- GdB6 (space group Pm-3m, cubic): rev-vdW-DF2 formation energy -0.47 eV atom⁻¹
- α-FeP4 (space group P21/c): r2SCAN+D4 formation energy -0.38 eV atom⁻¹
- BeBr2 (space group Ibam, orthorhombic): r²SCAN formation energy -1.16 eV atom⁻¹ [experiment: formation enthalpy -88.4 kcal/mol (298 K)]
- PtLa (space group Cmcm, orthorhombic): vdW-DF3-opt2 formation energy -1.19 eV atom⁻¹ [experiment: formation enthalpy -199 kJ/mol (298 K, high temperature calorimetry)]